Formula	System	Method	Remark	Energy to remove a neutral HfCl fragment to infinity without any relaxation [eV]
amorphous HfO2 with 6.7 OH per nm², then modified (OH replaced by Cl: 1.7 per nm²)	recoil ejection of HfCl from the surface, kick along the outward normal to the group HfCl as a whole with ligands that it shared with its neighbours, which has 6 Hf-O and 1 Cl-Hf bonds to the surface and whose Hf lies 3.57 Å below the highest atom, 1.19 nm² cell at 0 K	PBEsol on r²SCAN geometries	not checked against measurements; a learned potential made the glass	21.75